First-principles data

Hg2AsCl [#51] by DFT-r2SCAN -> ε_elec from r2SCAN 8.11
YSeI [#59] by rev-vdW-DF2 -> mean atomic volume 34.8 Å³ per atom
CaGa2N2 [#166] by DFT-HSE06 -> computed band gap Eg 2.35 eV
boric acid [#148] by BSE on r2SCAN -> linear dichroism at the O 1s absorption edge 4.876 Mb, BSE depth of the lowest-energy O K-edge XAS peak below the CBM 2.4 eV
CaRuAsF [#129] by DFT-r2SCAN -> electrical resistivity at 300 K 29.1 μΩ-cm
Rb2MgCl4 [#139] by r2SCAN+rVV10 -> εs 6.2
Y4Ni2Zn3 [#10] by r2SCAN, from the optical spectrum -> ωp,intra 3.56 eV
Th4Os3 [#220] by DFT-PBEsol -> PBEsol orientation-averaged coefficient of linear thermal expansion α at 300 K in the full quasiharmonic approximation 9.0 ×10⁻⁶ K⁻¹, magnitude ratio of negative to positive mode contributions to the CTE at 300 K (PBEsol) 0.0 %, PBEsol thermal expansion mismatch with 8 × 10⁻⁶/K (average linear coefficient from 300 to 1000 K) 0.6 ×10⁻⁶ K⁻¹
CsBiTi2O6 [P4/mmm] by DFT-PBE -> density 5.38 g/cm3, energy above the convex hull of competing phases 25 meV/atom, cohesive energy (E_coh) 5.66 eV/atom
Ruddlesden–Popper Sr3Zr2O7 [#36] by DFT-HSE06 -> computed direct band gap 5.40 eV
Ti2Nb8Cu [#139] by DFT-r2SCAN -> logarithmic average phonon frequency ω_log in r2SCAN 13.5 meV, λL (clean limit, r2SCAN) 52 nm, ξ_clean (r²SCAN) 18 nm, superconducting gap variation over the Fermi surface (r2SCAN) 30 %, r2SCAN-calculated λ × mean-squared phonon energy 337 meV², thermodynamic critical field Hc at 0 K 254 mT
GeCl [#194] by vdW-DF3-opt2 -> density 2.89 g/cm3, energy above the convex hull of competing phases 106 meV/atom, N(EF) 0.01 per eV per atom
Ba2Si2HF [#38] by DFT-r2SCAN -> formation energy -1.33 eV/atom
BaBr2F [#15] by DFT-HSE06 -> computed direct band gap 3.29 eV
Sr3PN [Pm-3m] by r2SCAN+rVV10 -> net magnetic moment μ 0.00 μB per atom
thortveitite-type scandium pyrogermanate by GW (G0W0 from r2SCAN) -> computed band gap Eg 7.11 eV
NbOCl3·H2O [#11] by PBE0 -> computed band gap Eg 5.17 eV
Li2SbBr4 [I4/mmm] by r2SCAN+rVV10 -> width of the transparency window above the lowest plasmon 1.13 eV, hyperbolic bandwidth 2.27 eV, CIELAB chroma C*ab 60, lightness L* 83, a* -14, b* 59
Zn2SeBr2 [#115] by HSE06+D3 -> formation energy -0.93 eV/atom
lithium stannate [#12] by DFT-HSE06 -> net magnetic moment μ 0.00 μB per atom
SrPdS2 [P4/mbm] by DFT-r2SCAN -> formation energy -1.36 eV/atom
Na4In2H [Cmmm] by r2SCAN+rVV10 -> density 3.27 g/cm3, energy above the convex hull of competing phases 44 meV/atom, cohesive energy (E_coh) 1.92 eV/atom, N(EF) 0.22 per eV per atom
ScCrB4 [#65] by DFT-PBE -> formation energy -0.70 eV/atom
ZrCuSiP [#129] by DFT-PBEsol -> PBEsol orientation-averaged coefficient of linear thermal expansion α at 300 K in the full quasiharmonic approximation 10.0 ×10⁻⁶ K⁻¹, magnitude ratio of negative to positive mode contributions to the CTE at 300 K (PBEsol) 0.0 %